## dried amorphous SiO2, with strained, exposed Si and 1.4 free OH per nm², bis(ethylbenzene)molybdenum adsorbed, 1.45 nm² cell, gas at 10 Pa
transition-state theory on rev-vdW-DF2//r2SCAN+rVV10 results
remark: not checked against measurements; one patch of a glass that a learned potential made; the slab has a lower form
log10(θ) at adsorption-desorption equilibrium for the intact molecule, 250 °C, reactions ignored: -7.2

## OH-terminated amorphous Al₂O₃ (7.2 OH nm⁻²), reaction O-H* + MoCl5 → O-MoCl4* + HCl at a full inhibitor layer of benzoic acid (bound by PhCOOH + OH* → C7H5O2* + H2O; 4.5 per nm²), lateral cell area: 1.11 nm²
HSE06-D3(BJ)//r2SCAN+rVV10 results
remark: not checked against measurements; from a constrained structure, not a true saddle; its electronic state is in doubt; one patch of a glass that a learned potential made; the slab has a lower form
surface reaction barrier starting from the adsorbed state: 4.65 eV

## bare TiN(100), reaction C2F3O2* → C2F3O* + O* at a full inhibitor layer of CF3COOH (bound by CF3COOH → C2O2F3* + ½ H2; 5.6 per nm²), 1.78 nm² cell
r2SCAN+rVV10 results
Bader charge on the reacting Ti atom in the transition state: 1.95 e
Bader charge on the reacting C atom in the transition state: 0.72 e
Bader charge on the reacting O atom in the transition state: -0.88 e

## bare Ru(0001), tricarbonyl(trimethylenemethane)ruthenium adsorbed on a full inhibitor layer of butanoic acid (bound by nPrCOOH → C4H7O2* + ½ H2; 6.3 per nm²), 1.57 nm² cell
r2SCAN+rVV10 results
shortest distance from the molecule's O to an inhibitor's H: 2.64 Å
vertical position of the precursor's Ru atom relative to the topmost non-hydrogen atom of the unperturbed layer, positive above: 3.8 Å
Bader net charge of the adsorbate: -0.01 e

## bare Cu(111), reaction Co(CO)3(NO) → Co(CO)3* + NO* at a full inhibitor layer of aniline (bound by aniline → C6H6N* + ½ H2; 5.4 per nm²), 1.48 nm² cell
r2SCAN+rVV10 results
remark: not checked against measurements; a structure isn't fully relaxed; a surface atom is drawn up, over an unknown barrier; from a constrained structure, not a true saddle
saddle-point energy relative to the isolated reactants: 5.38 eV
surface reaction barrier starting from the adsorbed state: 5.67 eV
change in transition-state energy on inhibition, inhibited minus uninhibited, most favourable site on each surface: 6.14 eV

## Ir (111), bare, reaction Ru(tmm)(CO)3 → C7H5O3Ru* + H* (by C-H scission; Ru(tmm)(CO)3 = tricarbonyl(trimethylenemethane)ruthenium) at a full inhibitor layer of (dimethylamino)trimethylsilane (bound by SiMe3(NMe2) → SiC5H14N* + ½ H2; 1.9 per nm²), lateral cell area: 1.59 nm²
r2SCAN+rVV10 results
remark: the inhibitors move aside, over an unknown barrier
reacting C-H distance at the transition state: 1.39 Å
reacting H-Ir distance at the transition state: 1.65 Å
reacting C-Ir distance at the transition state: 2.15 Å

## amorphous WO3 with 4.1 OH per nm² (a model of tungsten's native oxide), MoO2Cl2 adsorbed on a full inhibitor layer of butylphosphonic acid (bound by BuPO3H2 + OH* → PC4H10O3* + H2O; 1.4 per nm²), 1.46 nm² cell
transition-state theory on r2SCAN+rVV10 results
remark: not checked against measurements; one patch of a glass that a learned potential made; with estimated vibrations
Arrhenius activation energy Ea,des for desorption of the intact molecule, T = 400 °C: 0.70 eV
log10 of the prefactor of molecular desorption in s⁻¹ at 400 °C: 18.0
decadic logarithm of the molecular desorption rate constant in s⁻¹ at 250 °C: 11.2
decadic logarithm of the molecular desorption rate constant in s⁻¹ at 400 °C: 12.8

## disordered RuO2 layer on Ru(0001), with 3.8 OH per nm² (a model of ruthenium's native oxide), carrying the product of O-H* + MoOCl4 → O-MoOCl3* + HCl, reaction MoOCl3* + H2 → MoHOCl2* + HCl, 1.57 nm² cell
optB88-vdW//r2SCAN+rVV10 results
remark: not checked against measurements; its electronic state is in doubt; one patch of a glass that a learned potential made
surface reaction barrier starting from the adsorbed state: 1.09 eV
saddle-point energy relative to the isolated reactants: 0.99 eV
energy change of reaction from isolated reactants to adsorbed products: 0.83 eV
reaction energy including product desorption, relative to the separated reactants: 1.10 eV
by-product desorption energy: 0.27 eV